Simulation summary

PBEsol on HSE06 geometries gives an N dangling bond (backed by two Ga and one Al) with O in place of the N (charge 0; 1.1 Å into the Al0.25Ga0.75N from the interface at the N face (000-1) of Al0.25Ga0.75N; nearest its centre are O at 0.0 Å, Al at 1.8 Å and Ga at 1.9 Å) in a stack of Al₀.₂₅Ga₀.₇₅N capped with SiO₂ on its polar surfaces (remark: atoms' shifts narrowly missed their lab check; one small model of the interface) an initial-state Al 2p binding-energy shift caused by the defect (one atom 1.8 Å from the defect's centre) of 0.16 eV, an initial-state Ga 2p binding-energy shift caused by the defect (mean over 2 atoms 1.9 Å from the defect's centre) of 0.14 eV, an initial-state Ga 2p binding-energy shift caused by the defect (one atom 2.9 Å from the defect's centre) of -0.01 eV, an initial-state N 1s binding-energy shift caused by the defect (mean over 2 atoms 2.9 Å from the defect's centre) of -0.03 eV, an initial-state N 1s binding-energy shift caused by the defect (one atom 3.0 Å from the defect's centre) of 0.00 eV and an initial-state N 1s binding-energy shift caused by the defect (mean over 2 atoms 3.1 Å from the defect's centre) of 0.04 eV.
PBEsol on HSE06 geometries predicts that interstitial H (charge -1; 5.1 Å into the Al0.25Ga0.75N from the interface at the metal face (0001) of Al0.25Ga0.75N; nearest its centre are H at 0.0 Å, Al at 1.8 Å and Ga at 1.9 Å) in a stack of Al₀.₂₅Ga₀.₇₅N capped with Si₃N₄ on its polar surfaces (remark: atoms' shifts narrowly missed their lab check; one small model of the interface) has an initial-state Al 2p binding-energy shift caused by the defect (one atom 1.8 Å from the defect's centre) of -0.54 eV, an initial-state Ga 2p binding-energy shift caused by the defect (mean over 2 atoms 1.9 Å from the defect's centre) of -0.66 eV, an initial-state N 1s binding-energy shift caused by the defect (one atom 2.3 Å from the defect's centre, the 3rd highest in value of 3 sorts there) of -0.81 eV, an initial-state N 1s binding-energy shift caused by the defect (one atom 2.3 Å from the defect's centre, the 2nd highest in value of 3 sorts there) of -0.70 eV, an initial-state N 1s binding-energy shift caused by the defect (mean over 2 atoms 2.3 Å from the defect's centre, the highest in value of 3 sorts there) of -0.50 eV and an initial-state N 1s binding-energy shift caused by the defect (one atom 2.4 Å from the defect's centre, the lower in value of 2 sorts there) of -0.68 eV.